## SnSiP₃ in Pnma
r2SCAN meta-GGA results
Re(ε) at 633 nm: 10
ε_2 at 633 nm: 16

## CuSc₆Sb₂ in P-62m
r2SCAN meta-GGA results
Re(ε) at 633 nm: 1.1
ε_2 at 633 nm: 12

## Ru₃Sc₃BP₂ in P-62m
r2SCAN meta-GGA results
Re(ε) at 633 nm: 13
ε_2 at 633 nm: 28

## Eu₂SrSbBr₃ in P4/mmm
r²SCAN+rVV10 results
Re(ε) at 633 nm: 6.1
ε_2 at 633 nm: 2.4